Simulation summary

We ran r2SCAN+D3(BJ) on Sn3GeS4Se4 (space group P222) and found that its hole mass (harmonic mean over directions) is 2.831 m_e and its energy of mixing from SnSSe and GeSSe in the Pccm structure is 7.293 meV/atom.
When Ca2HfThBr12 (space group Pmm2) is calculated with LDA, the hole mass (harmonic mean over directions) is 0.944 m_e.
We ran r2SCAN+D3(BJ) on a sheet of Hf2SnS6 (space group P-31m) (3-layer stack) and found that its hole mass (harmonic mean over directions) is 2.265 m_e.
We ran r2SCAN+rVV10 on a sheet of Ca2MnBr6 (space group C2/m) (2-layer stack) (remark: doubtful) and found that its hole mass (harmonic mean over directions) is 1.051 m_e.
We ran TASK on TlInZrBr6 (space group R3) and found that its hole mass (harmonic mean over directions) is 3.020 m_e.
We ran PBEsol on Cd2TaNbO7 (space group Cm) (remark: doubtful) and found that its hole mass (harmonic mean over directions) is 1.665 m_e.
When SnGeSeTe (space group R3m) is calculated with LDA (remark: doubtful: the gap is so narrow that the bands may be inverted), the hole mass (harmonic mean over directions) is 0.215 m_e.
When a sheet of In2Ga4Te3S3 (space group Cm) (2-layer stack) is calculated with r2SCAN+D3(BJ)-ATM, the hole mass (harmonic mean over directions) is 0.285 m_e.
We ran HSE06 on Al2SeS2 (space group Cc) and found that its hole mass (harmonic mean over directions) is 1.125 m_e and its energy of mixing from Al2S3 and Al2Se3 in the Imm2 structure is 4.636 meV/atom.
We ran SG4 on ZrGeSSe3 (space group Cmc21) and found that its hole mass (harmonic mean over directions) is 0.557 m_e.
We ran r2SCAN on MgPbP2 (space group I-42d) and found that its hole mass (harmonic mean over directions) is 0.214 m_e, its shear modulus (Hill average) is 25.27 GPa, its Young's modulus (Hill average) is 65.72 GPa, its elastic constant C11 is 74.77 GPa, its elastic constant C12 is 44.32 GPa and its elastic constant C13 is 44.54 GPa.
We ran TASK on AcZnAsO (space group P4/nmm) and found that its hole mass (harmonic mean over directions) is 0.395 m_e.
We ran LAK on NaSbS2 (space group C2/m) (remark: doubtful) and found that its hole mass (harmonic mean over directions) is 0.840 m_e.
We ran PBEsol on Cd3HgSeS3 (space group Amm2) (remark: doubtful: the gap is so narrow that the bands may be inverted) and found that its hole mass (harmonic mean over directions) is 0.110 m_e.
When a sheet of InAlSe3 (space group R3m) (1-layer) is calculated with LDA, the hole mass (harmonic mean over directions) is 0.477 m_e.
We ran optB88-vdW on a sheet of YSiTe3 (space group P-31m) (2-layer stack) and found that its hole mass (harmonic mean over directions) is 0.255 m_e.
When Al5AsP3Sb (space group Cm) is calculated with PBEsol, the hole mass (harmonic mean over directions) is 0.340 m_e, the shear modulus (Hill average) is 40.23 GPa, the Young's modulus (Hill average) is 102.5 GPa, the highest zone-centre vibration of the computed cell is 430.6 cm⁻¹, the energy of mixing from Al5As4Sb and Al5P4Sb in the Imm2 structure is 2.239 meV/atom and the Poisson's ratio (Hill average) is 0.274.
When KLi2Sb (space group Pmmn) is calculated with r2SCAN, the hole mass (harmonic mean over directions) is 0.391 m_e, the shear modulus (Hill average) is 12.06 GPa, the Young's modulus (Hill average) is 29.45 GPa, the highest zone-centre vibration of the computed cell is 401.7 cm⁻¹, the Poisson's ratio (Hill average) is 0.221 and the longitudinal speed of sound in a polycrystal is 3.576 km/s.
We ran HLE16 on a sheet of AgC4N3 (space group Ima2) (1 layer) and found that its hole mass (harmonic mean over directions) is 1.966 m_e.
We ran HSE06 on Bi2PbSnO6 (space group R3) and found that its hole mass (harmonic mean over directions) is 1.297 m_e.
When Cs5AgBr4 (space group I4/mmm) is calculated with r2SCAN, the hole mass (harmonic mean over directions) is 0.716 m_e.
We ran SG4 on chalcopyrite BeCN2 and found that its hole mass (harmonic mean over directions) is 0.582 m_e.
When SnGeS2Se2 (space group P1) is calculated with r2SCAN+D3(BJ) (remark: doubtful), the hole mass (harmonic mean over directions) is 0.581 m_e.
We ran PBEsol on La3LuW6O24 (space group P1) (remark: doubtful) and found that its hole mass (harmonic mean over directions) is 4.146 m_e.
When AgZnInTe3 (space group Cm) is calculated with r2SCAN (remark: doubtful), the hole mass (harmonic mean over directions) is 0.185 m_e.
When MgGePAs (space group I212121) is calculated with GLLB-SC, the hole mass (harmonic mean over directions) is 0.291 m_e.
When BaSrSbCl (space group R3m) is calculated with LDA, the hole mass (harmonic mean over directions) is 0.497 m_e.
When a sheet of Sb2S3 (antimony sulfide) is calculated with PBEsol, the hole mass (harmonic mean over directions) is 1.145 m_e.
When RbGeF2Cl (space group P21/m) is calculated with optB88-vdW (remark: doubtful), the hole mass (harmonic mean over directions) is 1.317 m_e.
We ran r2SCAN+D3(BJ) on Hf4SnS10 (space group C2/m) and found that its hole mass (harmonic mean over directions) is 0.836 m_e.
We ran r2SCAN+rVV10 on Hf2ZrPd4As4 (space group I-42m) and found that its hole mass (harmonic mean over directions) is 0.269 m_e.
When RbKAuAs (space group Ama2) is calculated with LDA (remark: doubtful), the hole mass (harmonic mean over directions) is 1.555 m_e.